Simulation summary

When a Ga atom (neighbours O at 1.81, 1.85, 1.98 and 2.30 Å; H at 1.66 Å; nearest metal In at 3.26 Å; 1.66 Å from the defect) at an O vacancy holding one H (charge -1; as H on metal; the missing O was bonded to 2 In, 1 Ga and 1 Zn; nearest metals Zn at 1.8 Å, Ga at 2.0 Å, In at 2.2 Å, In at 2.6 Å and In at 3.3 Å) in amorphous oxide with a metal composition of In:Ga:Zn = 3:2:1 is calculated with LAK ΔSCF on r²SCAN geometries (remark: not checked against measurements; a learned potential made the glass; it may ionize in a larger cell; metals trap two of the electrons, and in HSE06 such forms are almost never as stable as charge +1; includes a lasting rearrangement of the glass; without the cell's charged background, about 0.2 eV higher per unit of positive charge), the Ga 2p BE shift vs. mean Ga BE of the defect-free film is 0.20 eV. We ran ωB97M-V//r²SCAN+rVV10 on the reaction GaEt3 → GaEt2* + Et* (dissociative adsorption) on bare m-HfO2(-111) (1.31 nm² simulation cell) (remark: r2SCAN+rVV10 missed its lab check on barriers; a lower path may exist) and found that its Ea (relative to the adsorbed state) is 0.52 eV, its transition-state energy relative to the separated reactants is -1.43 eV, its activation energy for the back reaction is 0.06 eV and its Ea,overall (largest energy increase from any state to a later one) is 0.52 eV. We ran HSE06 on r²SCAN geometries on a Zn atom (bonded to 4 O; 3.00 Å from the defect) (the lower in coupling of 2 such) at interstitial H (charge -1; as a hydroxyl; nearest metals In at 2.5 Å, In at 2.5 Å, Zn at 2.9 Å, In at 2.9 Å and Zn at 3.0 Å) in amorphous oxide with a metal composition of In:Ga:Zn = 2:1:3 (remark: such values missed their lab check; a learned potential made the glass; metals trap two of the electrons, and in HSE06 such forms are almost never as stable as charge +1; includes a lasting rearrangement of the glass) and found that its ⁶⁷Zn quadrupole coupling constant (C_Q) is -16.2 MHz. We ran HSE06 ΔSCF on r²SCAN geometries on the silicon–hydrogen complex (Si_La–H_i) in hexagonal lanthana (charge +2, atom: O with 1 H at 0.98 Å and 5 La at 2.61 to 2.82 Å, 1.0 Å from the defect) (remark: such values missed their lab check) and found that its O 1s XPS chemical shift vs. the equivalent site in the defect-free crystal is 2.74 eV and its O 1s core-level binding energy shift relative to the average over O sites in the perfect crystal is 2.48 eV. We ran r²SCAN+rVV10 on the band of the antisymmetric C-H stretch of CH3 bonded to three Ru (one mode per cell) at the reacting site after the step AlMe2(OiPr) → AlMe(OiPr)* + Me* on Ru(0001) with no preadsorbed species (slab model with a cell area of 1.0 nm²) (remark: such values missed their lab check in r2SCAN+rVV10; the product may have lower forms) and found that its harmonic wavenumber is 2871 cm^-1, its fundamental frequency in the Morse oscillator model is 2729 cm^-1 and its vibrational wavenumber in the harmonic approximation with hydrogen exchanged for deuterium is 2120 cm^-1. We ran HSE06 on r²SCAN+rVV10 geometries on a bilayer of GaSe-type Ga2SSe (S-Ga-Ga-Se from the bottom) on ZrS2 in AbC BaaB stacking (bottom-up stacking notation, uppercase anions, strained into a commensurate 1×1 cell) (remark: not checked against measurements) and found that its VB maximum position w.r.t. the vacuum above the slab (at 0.17 of the Γ→K segment) is -6.352 eV, its contribution of layer 1 from the bottom to the valence band maximum is 10 %, its contribution of layer 2 from the bottom to the valence band maximum is 90 %, its energy of the conduction band bottom at M with the top-side vacuum level set to zero is -4.925 eV, its wavefunction weight on layer 1 from the bottom at the conduction band edge Ec is 99 % and its wavefunction weight on layer 2 from the bottom at the conduction band edge Ec is 1 %. When AlN with 6.25% cation-site Zr doping compensated by 2.08% cation-site vacancies in the layered-hexagonal (h-BN-type) phase, layers held planar (epitaxially strained to the (0001) plane of the wurtzite phase at -2% biaxial strain, single Al44Zr3N48 SQS) is calculated with r²SCAN (remark: not checked against measurements), the ΔE vs. wurtzite film is 474.7 meV per formula unit. When a Cl atom (bonded to Sn; one of 2 alike) of intact adsorbed SnCl4 on pristine CoSi2(111) terminated by a complete Si–Co–Si triple layer (coverage = 0.91/nm2) is calculated with r²SCAN ΔSCF on r²SCAN+rVV10 geometries (remark: not checked against measurements; partly dissociated, with a bond stretched by over 18%; at best metastable, as a reacted form is lower), the Cl 2p3/2 binding energy shift relative to Cl bonded to Sn in gas-phase SnCl4 (work function of the adsorbate-free surface added) is -2.94 eV, the Cl 2p3/2 BE shift, initial-state part (adsorbate-free surface WF added, reference: Cl bonded to Sn in gas-phase SnCl4) is -0.59 eV and the Cl 2p3/2 BE shift due to final-state effects, referenced to Cl bound to Sn in SnCl4 vapor (WF of the adsorbate-free surface added to the BE) is -2.35 eV. When amorphous In-Zn mixed oxide with a molar In-to-Zn ratio of 1:1 (without defects) is calculated with HSE06 on r²SCAN geometries (remark: such values missed their lab check, which had only other elements; a learned potential made the glass), the ¹¹⁵In C_Q magnitude averaged over sites and over 7 quenched models is 210 MHz, the ¹¹⁵In NMR quadrupolar coupling C_Q (mean absolute value, minimum over 7 melt-quench models) is 188 MHz, the highest per-sample mean magnitude of the ¹¹⁵In nuclear quadrupole coupling constant C_Q across 7 quenched samples is 218 MHz and the 1σ inter-sample scatter of the mean ¹¹⁵In NQCC magnitude, C_Q, over 7 quenched models is 10 MHz. When the gas-phase protolysis WH2Cp2 + CH3CH(CH3)OH → WH(CH3CH(CH3)O)Cp2 + H2 is calculated with transition-state theory with Eckart tunneling on ωB97M-V//ωB97X-D3(BJ) (remark: this method missed its lab check on rates), the log₁₀ of the rate coefficient in cm³ molecule⁻¹ s⁻¹ at 100 °C in the high-pressure limit is -47.2, the log₁₀ of the rate coefficient in cm³ molecule⁻¹ s⁻¹ at 200 °C in the high-pressure limit is -40.5, the log₁₀ of the rate coefficient in cm³ molecule⁻¹ s⁻¹ at 300 °C in the high-pressure limit is -36.1 and the log₁₀ of the rate coefficient in cm³ molecule⁻¹ s⁻¹ at 400 °C in the high-pressure limit is -33.0. When gaseous InMe2(NC4H8) (name: dimethyl(pyrrolidino)indium) is calculated with CCSD(T)//ωB97X-D3(BJ) (remark: not checked against measurements), the vertical IP is 7.51 eV, the ionization energy (adiabatic) is 6.85 eV, the adiabatic electron affinity EA_ad is 0.38 eV and the vertical photodetachment energy of the anion is 1.11 eV. We ran LAK on r²SCAN geometries on an O atom (bonded to 4 Zn; 3.11 Å from the defect) at an O vacancy with one H 2.8 Å away (charge -1; as H on metal; the missing O was bonded to 2 Ga and 1 Zn; the metals nearest to the vacant site are Ga at 1.5 Å, Zn at 1.9 Å, Ga at 2.1 Å, Zn at 3.3 Å and Ga at 3.4 Å) in amorphous Ga-Zn oxide (Ga:Zn = 1:1) (remark: such values missed their lab check; a learned potential made the glass; metals trap two of the electrons) and found that its ¹⁷O QCC (C_Q) is -1.94 MHz. We ran HSE06 on r²SCAN geometries on an In atom (bonded to 5 O; 2.49 Å from the defect) at interstitial H (charge -1; as a hydroxyl; nearest metals In at 2.5 Å, In at 2.5 Å, In at 2.6 Å, In at 2.8 Å and In at 3.2 Å) in amorphous In-Ga oxide (In:Ga = 3:1) (remark: such values missed their lab check, which had only other elements; a learned potential made the glass; metals trap two of the electrons, and in HSE06 such forms are almost never as stable as charge +1; includes a lasting rearrangement of the glass) and found that its C_Q(¹¹⁵In) is 348 MHz. When substitutional Mo on the Ni sublattice at the Σ9 (221)/[1-10] STGB in CsCl-type NiAl (one solute per 0.74 nm² of boundary area) is calculated with GGA-PBEsol (remark: not checked against measurements; the cut leaves faces that lie above the crystal's plain ones), the change in Griffith work of interfacial separation per solute atom (Rice-Wang, negative if embrittling), solute at the energetically preferred site on either fracture surface is 0.53 eV. When the aqueous cleavage of the Ga-As bond of Ga(OH)2(H2O)-AsH2 (a cluster model of GaAs) by HF (6 further explicit waters, etchant at 1 mol/L, an alternative to the lowest path found, a path on which the metal first binds the new group) is calculated with LC-ωPBE-D3(BJ)/SMD//B3LYP-D4 (remark: this method missed its lab check; the metal has fewer neighbors than in many solids, so may react far more easily than its film; the metal may hold too few waters; ωB97M-V's barriers on metals are below measured ones), the maximum Gibbs energy rise from the reactants or any minimum to a later transition state at 25 °C is 65.5 kJ/mol. We ran ωB97M-V/SMD//B3LYP-D4 with 12 explicit outer waters and a learned potential's vibrations on the aqueous conversion of [Te(C2H3O2)(OH)3(H2O)2] (octahedral, singlet, ligand bound by 1 carboxyl O) to [Te(C2H3O2)(OH)3(H2O)] (square pyramidal, singlet, ligand bound by 1 carboxyl O) (balanced by liquid water; ligand, in any protonation state: acetate) (remark: not checked against measurements; unsure by about 10 kJ/mol) and found that its standard Gibbs free energy change at 25 °C is 18.0 kJ/mol. When the magnesium–tin complex (Mg_Ga–Sn_Ga) in beta-gallium(III) oxide (charge +1, spin 1/2, on the Ga site with 6 O at a mean 2.00 Å and the Ga site with 6 O at a mean 2.00 Å, about C1 symmetry, nucleus: Ga with 6 O at 1.93 to 2.09 Å, 2.09 Å from the atom with the most spin) is calculated with DD-PBE0 on HSE06 geometries, the nuclear quadrupole coupling constant (NQCC) of gallium-69 is 19.2 MHz and the N↑ − N↓ in the atom's Voronoi cell is -0.006 electrons. When a freestanding (110)-oriented Hf0.5Zr0.5O2 thin film 8 cation layers thick, cut from the ferroelectric orthorhombic Pca2_1 phase ([001] polar axis, layer-by-layer Hf/Zr ordering, peroxide-type O adsorption on both faces (1 added O per face per 37 Å²)) is calculated with one-shot HSE06 on r²SCAN+rVV10 orbitals and geometries (remark: not checked against measurements), the surface energy (mean of both faces, relative to the crystal and free O2 at 0 K) is 1.65 J/m², the total energy referenced to the bulk monoclinic (P21/c) crystal and isolated O2 molecules at T = 0 K is 541.0 meV per cation, the parent bulk phase energy with the monoclinic (P21/c) bulk set to zero is 66.7 meV per cation, the reaction energy per O added to the bare film as a peroxide from O2 (negative if favourable) is 0.136 eV and the ionisation energy minus that of the adsorbate-free film (taken from the bulk valence band edge, mean of both sides) is 1.24 eV. When the reaction CO* → C* + O* on Ru/Si-terminated CsCl-type RuSi(110) precovered with 14.4 Si per nm² (periodic surface cell of 0.97 square nanometres) is calculated with RPBE//rev-vdW-DF2 (remark: the surface itself rearranges), the ETS − E(separately adsorbed products) is 2.85 eV, the transition-state energy relative to the gas-phase reactant is 1.08 eV and the transition-state energy relative to that on the clean surface, both referenced to the gas phase is -0.85 eV. We ran ωB97X-D3(BJ) on the product-side complex in the gas-phase protolytic ligand exchange GaClF2 + HCl → GaCl2F + HF (in the singlet electronic state) and found that its entropy minus the summed entropies of the isolated reactants, all at 1 bar and 298 K is -117.0 J/(mol K) and its net Hirshfeld charge on the first reactant moiety is -0.04 e. We ran rev-vdW-DF2 on the band of the O-H stretch of hydrogen-bonded OH bonded to Si (2 modes per cell) at the reacting site before the step Hf-O-H* + InMe3 → Hf-O-InMe2* + CH4 (earlier: HfCl4 binds at O-H and loses Cl as HCl, then H2O replaces the grafted group's Cl with OH, releasing HCl (three times)) on low-cristobalite SiO2(101) (single-silanol coverage: 4.9 nm⁻²) (slab model with a cell area of 1.6 nm²) and found that its average length of the bonds undergoing the stretching vibration is 0.995 Å. We ran r²SCAN+rVV10 on the reaction Si2H6(g) → SiH3* + SiH3* (dissociative adsorption; SiH3 goes to the In atom and SiH3 to the As atom) at a threefold atom at the trench's edge and the dimer atom that it bears (bare In and bare As) on clean InAs(001)-β2(2×4) (2.96 nm² cell) (remark: the path's product lies well above the lowest) and found that its ΔZPE of reaction (separated reactants → product) is -0.02 eV. We ran r²SCAN on HSE06 geometries on cobalt incorporated on the titanium sublattice (Co_Ti) in anatase (titania) (charge +1, spin 1, about Cs symmetry, nucleus: O with 1 Co at 1.80 Å and 2 Ti at 2.20 to 2.40 Å, 1.8 Å from the atom with the most spin) (remark: a lower, rearranged state exists) and found that its ¹⁷O CQ is -7.32 MHz and its N↑ − N↓ in the atom's Voronoi cell is 0.769 electrons. When a-Ta45Si30C25 (formed by rapid cooling of the melt) is calculated with GGA-PBEsol (remark: some light atoms bonded to each other; a learned potential made the glass), the shortest d(C–C) is 1.40 Å, the shortest C–Si distance is 1.79 Å, the shortest C–Ta distance is 2.04 Å, the shortest d(Si–Si) is 2.30 Å, the shortest Si–Ta distance is 2.38 Å and the shortest d(Ta–Ta) is 2.69 Å. When the ionization equilibrium [Sn(C5H7O2)(H2O)2]⁺ ⇌ H⁺ + [Sn(C5H7O2)(OH)(H2O)] in aqueous media (ligand, in any protonation state: acetylacetonate) is calculated with r²SCAN-D4/SMD//B3LYP-D4 with 12 explicit outer waters (remark: the same calculation in ωB97M-V/SMD missed its lab check; the method's mean absolute error on like measurements is 2.6 log units), the acid dissociation exponent at 25 °C is 0.1. When the etch step (*Ge)2(*SiH)Ge• + NF3(g) → (*Ge)2(*SiH)GeF + NF2(g) (the dangling bond taking F from NF3) on (100) surface of Si0.5Ge0.5 in the 2×1 reconstruction with one H at each end of every dimer (lateral cell size: 1.22 nm²) is calculated with r²SCAN+rVV10 (remark: one random arrangement of the alloy), the Ge-F distance at the transition state (a bond that the reaction forms) is 2.57 Å, the fluorine–nitrogen separation in the transition state for the bond that breaks is 1.55 Å and the lower limit of the transition-state imaginary vibrational frequency is 442 cm^-1. We ran transition-state theory with Eckart tunneling on PW6B95-D3(BJ)//ωB97X-D3(BJ) (ωB97X-V for some structures) on the gas-phase protolysis Ru(acac)2(CO)2 + HI → Ru(acac)I(CO)2 + Hacac (Hacac: acetylacetone (enol), acac: acetylacetonate) (remark: the same calculation in ωB97M-V missed its lab check on rates) and found that its log₁₀ of the rate coefficient in cm³ molecule⁻¹ s⁻¹ at 100 °C in the high-pressure limit is -20.7, its log₁₀ of the rate coefficient in cm³ molecule⁻¹ s⁻¹ at 200 °C in the high-pressure limit is -19.2, its log₁₀ of the rate coefficient in cm³ molecule⁻¹ s⁻¹ at 300 °C in the high-pressure limit is -18.2 and its log₁₀ of the rate coefficient in cm³ molecule⁻¹ s⁻¹ at 400 °C in the high-pressure limit is -17.4. When a surface N atom (bonded to 2 Si, and to C of the adsorbate; 0.3 Å below the adsorbate-free surface's top heavy atom; one of 2 alike) beside intact adsorbed hexafluoroacetylacetone (enol) on clean (0001) surface of β-Si3N4 (coverage = 0.67/nm2) is calculated with r²SCAN ΔSCF on r²SCAN+rVV10 geometries (remark: its lab check passed, but had no case like this; the surface is metastable, as it has a lower form; at best metastable, as a reacted form is lower), the EB(N 1s) (adsorbate-free surface E_vac = 0, calibrated to one experimental line) is 403.58 eV, the N 1s core-level shift with respect to the substrate line is 0.94 eV, the initial-state N 1s chemical shift referenced to the substrate signal is 0.58 eV and the final-state contribution to the N 1s core-level shift relative to the substrate peak is 0.36 eV. We ran optB88-vdW on rev-vdW-DF2 geometries on an ordered monolayer of the sulfonic acid C18H38O3S (R-SO3H → RSO3* + ½ H2, R = octadecyl) on bare (111)-oriented iridium surface (grafting density 4.49 molecules/nm², 2 per simulation cell) (remark: this kind of calculation missed its lab check; such changes were mostly too negative; noisy by about 0.05 eV) and found that its overlayer-induced change in work function ΔW is -1.93 eV. We ran harmonic transition-state theory on rev-vdW-DF2 on HCOOH* → COOH* + H* on Rh(111) precovered with 1.3 hfac nm⁻² (1.57 nm² cell, hfac: hexafluoroacetylacetonate) (remark: this method missed its lab check on clean surfaces' barriers) and found that its log10 kf(200 °C) in s⁻¹ is 8.4, its log10 kf(300 °C) in s⁻¹ is 9.1, its log10 kf(400 °C) in s⁻¹ is 9.6 and its log10 kb (s⁻¹ per site, unit coverages) at 300 °C is 3.3. When near-interface V_O, SiO2 on Si-strained Si0.75Ge0.25(001) (site in the amorphous SiO2 film, 0.4 Å off interface 1, CN = 2 (Si)) is calculated with HSE (remark: one site in one model), the net spin magnetic moment in charge state +1 is 1 μB, the minimum silicon–silicon separation across the vacancy in the +1 charge state is 4.66 Å and the maximum Hirshfeld spin moment on a single atom (Si), charge state +1 is 0.56 μB. When the Te primary knock-on atom (PKA) in antimony(III) telluride (tetradymite structure, site with 3 Sb neighbours, 140 atoms, T = 0 K, r2SCAN+rVV10 lattice, knock-on along [0.68 -1 0.32 0.05] at 28° to the closest bond direction, path passing 1.2 Å from the Te atom 4.1 Å ahead) is calculated with r²SCAN molecular dynamics (remark: not checked against measurements), the TDE for any surviving defect is 18.0 eV and the threshold displacement energy for Frenkel pair formation (not necessarily involving the struck atom) is 18.0 eV.